wurtzite ZnO containing 16.7 at.% magnesium relative to total cations, stress-free, Zn₄₀Mg₈O₄₈ SQS supercell, one configuration; r²SCAN+rVV10 (remark: not checked against measurements); kt²: 10.4 %
[Fe(H₂PO₂)(H₂O)₅]²⁺ complex in water, octahedral, sextet, ligand bound by 1 O; ligand, in any protonation state: hypophosphite; B3LYP-D4/C-PCM with no outer waters; length of the O–H bond to the most positive H atom: 0.973 angstrom; ZPE: 401.5 kJ mol⁻¹; Fe coordination number: 6
aqueous conversion of [Zn(HO2)2(H2O)3] (trigonal bipyramidal, singlet, ligand bound by 2 O, protonated at O ×2) to [Zn(HO2)(H2O2)(OH)(H2O)2] (trigonal bipyramidal, singlet, ligand bound by 1 O and 1 OH, protonated at O ×2 and coordinated O), balanced by liquid water; ligand, in any protonation state: peroxide; LC-ωPBE-D3(BJ)/SMD//B3LYP-D4 with no outer waters (remark: not checked against measurements); change in standard Gibbs free energy at 25 °C: -5.7 kJ mol⁻¹
free-standing monolayer MoSi2N4; rev-vdW-DF2; calculated E_gap: 1.77 eV
unsupported (-101) nanosheet comprising 8 cationic layers of m-Hf₀.₅Zr₀.₅O₂ (P21/c), hafnium and zirconium occupying alternate planes, 3 NH₃ added to each face of the 35 Å² cell; PBEsol on r²SCAN+rVV10 geometries (remark: not checked against measurements); γ_surf (mean of both faces, relative to the crystal and free NH3 at 0 K): 0.19 J/m2; E_form from bulk monoclinic P21/c and free molecular NH₃ at 0 K: 51.7 meV per cation; [E(slab + n NH₃) − E(bare slab) − n E(NH₃)]/n: -0.885 eV
amorphous gallium zinc oxide with an atomic Ga:Zn ratio of 1:1, Zn atom (neighbours O at 1.84, 1.89 and 2.13 Å; nearest metal Ga at 2.72 Å; 2.14 Å from the defect) at an O vacancy holding one H (charge 0; as H on metal; the missing O was bonded to 2 Ga and 2 Zn; nearest metals Ga at 1.6 Å, Ga at 1.7 Å, Zn at 2.1 Å, Zn at 2.4 Å and Zn at 2.9 Å); r2SCAN meta-GGA (remark: a learned potential made the glass; this form is never the stable one in HSE06); Ns↑ − Ns↓ in the atom's PAW sphere: 0.023 electrons; p contribution to the atom's net spin in its projector augmented-wave (PAW) sphere: 0.036 electrons; d component of the site-projected spin magnetisation (PAW sphere): 0.014 electrons
gaseous SnMe2(NH2)2, name: diamidodimethyltin; ωB97M-V//ωB97X-D3(BJ); N 2p weight in the hole orbital created by vertical ionization: 98 %; r_rms (ionized orbital, vertical ionization): 2.0 angstrom
an O vacancy in a stack of amorphous HfO2 between W(110) electrodes with 6.2 more O per nm², 3.6 Å from the electrode's outer plane at interface 2, in the amorphous HfO2, at a site bonded to 4 Hf, 8.8×10¹³ per cm²; HSE06 hybrid DFT (remark: one site in one model; not checked against measurements); E_f at the electrode's EF (O₂ molecule reference): 6.23 eV; gettering energy of this site's O into interior interstitial sites of the electrode (negative = favorable): 6.81 eV; reaction energy for moving this site's oxygen atom to the nearer interface (negative = exothermic): 2.23 eV
4H-SiC (P63mc), interstitial W, 4H polytype, charge +1, spin 1/2, about C3v symmetry, nucleus: C with 4 Si at 1.88 to 2.00 Å and 1 W at 2.31 Å, 2.31 Å from the atom with the most spin, mean of 3 alike; HSE06 hybrid DFT; principal ¹³C hyperfine coupling constant of smallest magnitude: -4.84 MHz; A(¹³C) principal value (second largest in magnitude): -5.57 MHz; principal ¹³C hyperfine coupling constant of largest magnitude: -5.96 MHz; core-polarization contribution to the ¹³C isotropic hyperfine coupling constant: 0.64 MHz
BH₂Cl on Mo(111); detailed balance with unit sticking on optB88-vdW//rev-vdW-DF2 (remark: the same calculation in rev-vdW-DF2 missed its lab check on binding energies; some starts fell apart, so it may be short-lived); log10(k_des/s⁻¹) at 200 °C: -9.4; log10(k_des/s⁻¹) at 300 °C: -4.9; log10(k_des/s⁻¹) at 400 °C: -1.7
Al(CH₃)₂F* → Al(CH₃)F* + CH₃* on Rh(111); r²SCAN+rVV10//rev-vdW-DF2 (remark: the same calculation in rev-vdW-DF2 missed its lab check; the slab's lower magnetic state isn't used); forward activation barrier from the adsorbed reactant: 0.03 eV; ETS relative to the gas-phase reactant: -2.39 eV
surface-hydroxylated m-HfO₂(-111) (2.3 OH_t and 2.3 OH_br per nm²), C atom (in C10H24MoN3; bonded to N and 3 C; C-N 1.44 Å, C-C 1.53 to 1.54 Å) of the adsorbed product of the step O-H* + Mo(NtBu)2(NMe2)2 → O-Mo(NtBu)2(NMe2)* + HNMe2, adsorbed at a surface density of 0.76 × 10¹⁴ per cm²; r²SCAN ΔSCF on r²SCAN+rVV10 geometries (remark: its lab check passed, but had no case like this; the product may have lower forms); C 1s BE (vs. E_vac of the adsorbate-free surface, one-point calibration to experiment): 291.34 eV